Simulation summary

| Formula | Space group | Theory | Result |
|---|---|---|---|
| KVTeO6 | No. 46 | r2SCAN+U | volume per atom 14.5 A^3/atom |
| LiAl2NbN4 | No. 31 | DFT (r2SCAN) | calculated bandgap energy 3.40 eV |
| In3Ga3As2P4(1 0 5) | No. 122 | DFT (r2SCAN) | surface energy 0.83 J/m² |
| TiMoTc2 | No. 225 | DFT (r2SCAN) | formation enthalpy -0.40 eV/atom |